First-principles data

[r2SCAN+D3(BJ)] AlInGa4Se3S3 in Cm: mean In–neighbor distance (4 nearest neighbors) = 2.569 Å, mean Al–neighbor distance (4 nearest neighbors) = 2.360 Å
[r2SCAN] AlIn2Ga3As6 in Cm: mean In–neighbor distance (4 nearest neighbors) = 2.592 Å, mean Al–neighbor distance (4 nearest neighbors) = 2.480 Å
[PBE] InGaAl2As2Sb2 in Pm: mean In–neighbor distance (4 nearest neighbors) = 2.734 Å, mean Ga–neighbor distance (4 nearest neighbors) = 2.633 Å
[r2SCAN] AlInGa6N8 in Cm: mean In–neighbor distance (4 nearest neighbors) = 2.111 Å, mean Al–neighbor distance (4 nearest neighbors) = 1.907 Å
[r2SCAN] InGa3AlP2As3 in Cm: mean In–neighbor distance (4 nearest neighbors) = 2.571 Å, mean Ga–neighbor distance (4 nearest neighbors) = 2.428 Å
[PBEsol] ScInAlBP4 in Cm: mean In–neighbor distance (4 nearest neighbors) = 2.608 Å, mean Sc–neighbor distance (4 nearest neighbors) = 2.565 Å
[PBE] InGaAl2N4 in P1: mean In–neighbor distance (4 nearest neighbors) = 2.133 Å
[PBEsol] In5As3Sb2 in Cm: mean In–neighbor distance (4 nearest neighbors) = 2.712 Å
[PBEsol] YInGa3Al3N8 in Pm: mean In–neighbor distance (4 nearest neighbors) = 2.112 Å, mean Y–neighbor distance (4 nearest neighbors) = 2.178 Å
[PBEsol] Al2InGaTe2Se2 in C2: mean In–neighbor distance (4 nearest neighbors) = 3.248 Å, mean Al–neighbor distance (4 nearest neighbors) = 2.834 Å
[r2SCAN] Cd2In3GaS8 in C2: mean In–neighbor distance (4 nearest neighbors) = 2.493 Å, mean Ga–neighbor distance (4 nearest neighbors) = 2.314 Å
[PBE] Al5In3N8 in Cm: mean In–neighbor distance (4 nearest neighbors) = 2.158 Å, mean Al–neighbor distance (4 nearest neighbors) = 1.928 Å